| crystal | symmetry | system | method | remark | result |
|---|---|---|---|---|---|
| B1 NpS | - | - | r2SCAN | - | average volume per atom 22.0 A^3/atom |
| orthorhombic Al$_{2}$GaBAs$_{4}$ | Pmm2, No. 25 | Ge atom occupying a Ga lattice site, 1 in 4 | HSE06 | - | calculated largest energy gap near the Fermi level 0.733 eV; calculated highest occupied to lowest unoccupied eigenvalue gap 0.000 eV |
| IrRhCoAl3 | Pmm2 | neutral Ir vacancy (next to 8 Al, 2 Co and 4 Ir), 48-atom cell | N12 | - | electronic DOS in a window of about ±0.4 eV centered on the Fermi energy 0.348 states/eV per atom; largest local spin magnetic moment μ$_{spin}$ 0.001 μ_B |
| RuIn3 | Pnma | (100) surface, 7.3 Å film | PBEsol | - | calculated VBM–CBM gap 0.00 eV |
| monoclinic Bi$_{2}$LaLi$_{3}$ | C2/m, No. 12 | - | HSE06 | - | calculated VBM–CBM gap 0.27 eV |
| monoclinic La$_{4}$MgCaS$_{6}$ | P2/m, No. 10 | - | r2SCAN+rVV10 | - | electronic DOS in a window of about ±0.4 eV centered on the Fermi energy 0.354 states/eV per atom |
| (0001) rhombohedral Mo$_{4}$Ti surface | R$\bar{3}$m, No. 166 | 13.6 Å film | optB86b-vdW | doubtful: it includes the strain energy of another functional's geometry | γ$_{surf}$ 3.16 J m-2 |
| cubic MoBaO$_{3}$ | - | Ag atom occupying a Mo lattice site, 1 in 8 | r2SCAN | - | cell length a 4.081 Å; average bond length at the dopant site (6 nearest neighbors) 2.235 Å; per-atom volume change ΔV/V$_{0}$ 3.282 % |
| tetragonal Ba$_{2}$TeSe | P4/mmm, No. 123 | - | MS-PBEl | - | calculated VBM–CBM gap 1.34 eV |
| (100) tetragonal Al$_{2}$Ag$_{2}$La surface | P4/nmm, No. 129 | 11.0 Å film | r2SCAN+D3(BJ)-ATM | - | electronic DOS in a window of about ±0.2 eV centered on the Fermi energy 0.659 states/eV per atom |
| (101) tetragonal Zn$_{2}$PdZr$_{2}$ surface | P4/mbm, No. 127 | 10.0 Å film | vdW-DF-C09 | - | electronic DOS in a window of about ±0.2 eV centered on the Fermi energy 0.844 states/eV per atom |
| cubic WFeBa$_{2}$O$_{6}$ | Fm$\bar{3}$m, No. 225 | Ag atom occupying a Fe lattice site, 1 in 4 | r2SCAN | - | cell length a 8.183 Å; average bond length at the dopant site (6 nearest neighbors) 2.245 Å; per-atom volume change ΔV/V$_{0}$ 3.365 % |